DFT results

Ru2Co2Ni (P2/m), -1% biaxial strain in the (001) plane by PBEsol+SOC => magnetic moment per atom 0.74 μB per atom
BiSbAlS4Br (Cm), -0.8% biaxial strain in the (001) plane by rVV10 => lowest zone-centre optic mode frequency (negative when imaginary) 50.64 1/cm